Sr-site-substituted SrTiO3 in the perovskite structure (4 Ba per 8 f.u.), one quasi-random cell, (001) film at -3% biaxial strain, space group P42mc | r²SCAN+rVV10 (remark: not checked against measurements; for one orientation of the dopants) | greatest distance of any O atom from its ideal site: 0.10 Å
Ti-site-substituted SrTiO3 in the perovskite structure (1 Zr per 4 f.u.), epitaxial (001) film, -1% in-plane biaxial strain, P1 symmetry | r²SCAN+rVV10 (remark: not checked against measurements; for one orientation of the dopants) | greatest distance of any O atom from its ideal site: 0.41 Å